Simulation summary

| Formula | Case | Theory | Remark | log10 of the upper limit to the total single-step unimolecular decomposition rate in s⁻¹ at 100 °C | log10 of the upper limit to the total single-step unimolecular decomposition rate in s⁻¹ at 200 °C | log10 of the upper limit to the total single-step unimolecular decomposition rate in s⁻¹ at 300 °C | log10 of the upper limit to the total single-step unimolecular decomposition rate in s⁻¹ at 400 °C | Minimum possible temperature for the overall single-step unimolecular decomposition rate to reach 0.01 s⁻¹ [°C] |
|---|---|---|---|---|---|---|---|---|
| gaseous AlCpI2 | 10 Pa in 100 Pa of N2 | unimolecular rate theory on PBE0-D3(BJ) | the same calculation in ωB97M-V missed its lab check on main-group rates | -24.4 | -15.1 | -9.1 | -4.8 | 490 |
| gaseous RhCp(CO)2 | 10 Pa in 100 Pa of N2 | unimolecular rate theory on r2SCAN-D4//PBE0-D3(BJ) | the same calculation in ωB97M-V missed its lab check on main-group rates; the program warned about an electronic state; a ground state's spin is unsure | -17.3 | -9.8 | -5.0 | -1.6 | 385 |